First-principles data

[PBEsol with a finer k-mesh on r²SCAN+rVV10 geometries] shorted metal-ferroelectric-metal structure of Pca2_1 Hf0.5Zr0.5O2(001) with Mo(110) as top and bottom electrodes, 8 cation planes thick, ordered alloy, bcc Mo strained to fit the film, abrupt single-domain model, polarization counted from cubic fluorite, with Sr in place of all the outermost cations and 1 O removed for each outermost cation at its top interface, at the bottom electrode (remark: the same calculation in r2SCAN+rVV10 missed its lab check; includes any change in the interface's bonding): electron barrier with polarization pointing away from the electrode minus that with it pointing toward the electrode = 0.38 eV